| formula | system | theory | remark | result |
|---|---|---|---|---|
| vacancy-compensated Hf-doped Al0.75Sc0.25N in the layered hexagonal phase, kept flat, with 6.25% Hf and 2.08% vacancies per cation site | clamped to the wurtzite phase's (0001) plane at 0% biaxial strain, one quasi-random Al32Sc12Hf3N48 cell | r²SCAN+rVV10 | - | effective coordination number of aluminum 3.6; average first-shell bond length of Al 1.865 angstrom; effective coordination number of scandium 4.4; average first-shell bond length of Sc 2.052 angstrom; effective coordination number of hafnium 4.5; average first-shell bond length of Hf 2.038 angstrom |
| layered hexagonal phase of Al0.67Sc0.33N with an yttrium cation fraction of 16.7%, constrained to stay flat | clamped to the wurtzite phase's (0001) plane at +2% biaxial strain, one quasi-random Al24Sc16Y8N48 cell | r²SCAN+rVV10 | - | effective coordination number of aluminum 3.8; average first-shell bond length of Al 1.938 angstrom; effective coordination number of scandium 4.6; average first-shell bond length of Sc 2.115 angstrom; effective coordination number of yttrium 4.7; average first-shell bond length of Y 2.234 angstrom |
| rock salt Al0.75Sc0.25N with Ti on 8.33% of the cation sites and C on 8.33% of the anion sites | stress-free, one quasi-random Al32Sc12Ti4C4N44 cell | r²SCAN+rVV10 | - | effective coordination number of aluminum 5.9; average first-shell bond length of Al 2.068 angstrom; effective coordination number of scandium 5.9; average first-shell bond length of Sc 2.163 angstrom; effective coordination number of titanium 5.7; average first-shell bond length of Ti 2.090 angstrom |
| B1-phase AlN with Zn occupying 8.33% and Sn occupying 8.33% of cation sites | stress-free, one quasi-random Al40Zn4Sn4N48 cell | r²SCAN+rVV10 | - | effective coordination number of aluminum 5.9; average first-shell bond length of Al 2.037 angstrom; effective coordination number of tin 6.0; average first-shell bond length of Sn 2.120 angstrom; effective coordination number of zinc 5.8; average first-shell bond length of Zn 2.137 angstrom |
| layered hexagonal phase of AlN with an yttrium cation fraction of 33.3%, constrained to stay flat | clamped to the wurtzite phase's (0001) plane at +2% biaxial strain, one quasi-random Al32Y16N48 cell | r²SCAN+rVV10 | - | effective coordination number of aluminum 3.6; average first-shell bond length of Al 1.903 angstrom; effective coordination number of yttrium 4.4; average first-shell bond length of Y 2.217 angstrom; effective coordination number of nitrogen 3.3; average first-shell bond length of N 1.953 angstrom |
| B1-phase Al0.75Sc0.25N with Zn occupying 2.08% and Zr occupying 2.08% of cation sites | stress-free, one quasi-random Al34Sc12ZrZnN48 cell | r²SCAN+rVV10 | - | effective coordination number of aluminum 5.9; average first-shell bond length of Al 2.062 angstrom; effective coordination number of scandium 5.9; average first-shell bond length of Sc 2.157 angstrom; effective coordination number of zinc 5.7; average first-shell bond length of Zn 2.153 angstrom |
| iron-doped AlN, rocksalt phase, doping level 16.7% of cation sites | stress-free, one quasi-random Al40Fe8N48 cell | r²SCAN+rVV10 | an electronic state is unsure | effective coordination number of aluminum 6.0; average first-shell bond length of Al 2.026 angstrom; effective coordination number of iron 6.0; average first-shell bond length of Fe 2.086 angstrom; effective coordination number of nitrogen 6.0; average first-shell bond length of N 2.034 angstrom |
| B1-phase AlN with Ga occupying 12.5% and Lu occupying 12.5% of cation sites | stress-free, one quasi-random Al36Ga6Lu6N48 cell | r²SCAN+rVV10 | - | effective coordination number of aluminum 5.8; average first-shell bond length of Al 2.050 angstrom; effective coordination number of lutetium 5.9; average first-shell bond length of Lu 2.214 angstrom; effective coordination number of gallium 5.8; average first-shell bond length of Ga 2.096 angstrom |
| vacancy-compensated Si-doped AlN in the layered hexagonal phase, kept flat, with 6.25% Si and 2.08% vacancies per cation site | clamped to the wurtzite phase's (0001) plane at +3% biaxial strain, one quasi-random Al44Si3N48 cell | r²SCAN+rVV10 | - | effective coordination number of aluminum 4.2; average first-shell bond length of Al 1.892 angstrom; effective coordination number of silicon 3.9; average first-shell bond length of Si 1.769 angstrom; effective coordination number of nitrogen 4.1; average first-shell bond length of N 1.882 angstrom |
| layered hexagonal AlN co-doped with 8.33 cat% Mg and 8.33 cat% Zr, held flat | clamped to the wurtzite phase's (0001) plane at +2% biaxial strain, one quasi-random Al40Mg4Zr4N48 cell | r²SCAN+rVV10 | - | effective coordination number of aluminum 3.9; average first-shell bond length of Al 1.884 angstrom; effective coordination number of magnesium 4.5; average first-shell bond length of Mg 2.032 angstrom; effective coordination number of zirconium 4.5; average first-shell bond length of Zr 2.052 angstrom |
| B1-phase Al0.75Sc0.25N with Zn occupying 2.08% and Hf occupying 2.08% of cation sites | stress-free, one quasi-random Al34Sc12HfZnN48 cell | r²SCAN+rVV10 | - | effective coordination number of aluminum 5.9; average first-shell bond length of Al 2.061 angstrom; effective coordination number of scandium 5.9; average first-shell bond length of Sc 2.156 angstrom; effective coordination number of zinc 5.7; average first-shell bond length of Zn 2.153 angstrom |